Simulation summary

| Compound | Symmetry | System | Theory | Remark | Result | measured |
|---|---|---|---|---|---|---|
| ScSi2 | C2/c | - | HSE06 hybrid DFT | - | density of states within about 0.4 eV of the Fermi level 0.320 states/eV per atom | - |
| intermetallic WMo3Ru4 | No. 187 | (11-20) surface, 6.9 Å film | PET-OMAD-S (machine-learned potential) | - | surface energy 2.9 J/m² | - |
| MgCdZn4S6 | P3m1 | neutral Zn vacancy (site 2 of 4), 36-atom cell, from the pure elements | DFT (PBEsol) | doubtful | formation energy 4.2 eV | - |
| SnLaSbO6 | No. 149 | (11-20) surface, 8.0 Å film | r2SCAN meta-GGA | - | surface energy 1.4 J/m² | - |
| intermetallic AgSnBi | No. 107 | (100) surface, 8.4 Å film | DFT (PBEsol) | - | density of states within about 0.2 eV of the Fermi level 0.466 states/eV per atom | - |
| Pb3MgS3Se | No. 1 | neutral Mg-site vacancy, 32-atom cell, from the pure elements | DFT (PBEsol) | - | formation energy 3.7 eV | - |
| intermetallic PtAg3 | No. 166 | - | DFT (PBEsol) | without LO-TO splitting | highest zone-center phonon 185 cm⁻¹ | - |
| barium cobaltite (BaCoO3) | No. 63 | (100) surface, 8.5 Å film | HISS | doubtful | calculated band gap 2.3 eV | - |
| intermetallic Ti4Mo | No. 11 | (100) surface, 8.9 Å film | HSE06 hybrid DFT | - | density of states within about 0.2 eV of the Fermi level 0.823 states/eV per atom | - |
| Li4TeO5 | No. 2 | S on the O site (site 5 of 5), 1 in 20 | r²SCAN+rVV10 | - | calculated widest gap near the Fermi level 2.866 eV; calculated gap between filled and empty levels 2.866 eV | - |
| calcium magnesium sulfide CaMgS2 | No. 63 | - | r2SCAN meta-GGA | - | formation energy -2.0 eV per atom | - |
| intermetallic NbRu3Co2Al4 | No. 99 | - | r2SCAN meta-GGA | - | volume 13 Å³ per atom | - |
| Cs2SiH6 | P-3m1 | (11-20) surface, 5.7 Å film | r2SCAN meta-GGA | - | electron affinity 1.3 eV | - |
| tantalum tungsten carbide Ta3WC3 | No. 160 | (11-20) surface, 7.7 Å film | DFT (PBEsol) | - | work function 4.1 eV | - |
| cobalt zirconium silicide Co2ZrSi2 | No. 139 | Mo on the Co site, 1 in 10 | r2SCAN meta-GGA | - | substitution energy 2.1 eV | - |
| intermetallic V4W3Mn | No. 123 | (110) surface, 6.4 Å film | r2SCAN meta-GGA | - | mean distance to the nearest neighbour 2.529 Å; distance between the film's outermost nuclei 4.328 Å; shortest distance between two atoms 2.331 Å | - |
| ZrS2I2 | - | Cl on the I site in a sheet, 1 in 12 | r2SCAN meta-GGA | - | electron affinity 4.6 eV | - |
| NiNbO4 | I41md | (100) surface, 9.8 Å film | DFT (PBEsol) | - | surface energy 0.7 J/m² | - |
| hafnium tantalum nitride HfTaN2 | No. 164 | - | HSE12s | - | calculated band gap 0.0 eV | - |
| intermetallic NiSn3 | No. 176 | (0001) surface, 4.0 Å film | HSE06 hybrid DFT | - | density of states within about 0.2 eV of the Fermi level 0.734 states/eV per atom | - |
| In4Cu4Se5S3 | No. 44 | - | optPBE-vdW | - | formation energy -0.5 eV per atom | - |
| intermetallic LuNi | No. 62 | - | DFT (PBEsol) | - | density of states within about 0.2 eV of the Fermi level 0.641 states/eV per atom | - |
| intermetallic NbWMo2 | No. 71 | (100) surface, 9.5 Å film | vdW-DF3-opt2 | - | work function 4.3 eV | - |
| cuprous chromite (CuCrO2) | No. 12 | neutral Cu antisite on the Cr site, 32-atom cell | DFT (PBEsol) | - | calculated widest gap near the Fermi level 0.918 eV; calculated gap between filled and empty levels 0.000 eV | undoped CuCrO2 (R-3m): band gap 3.2 eV |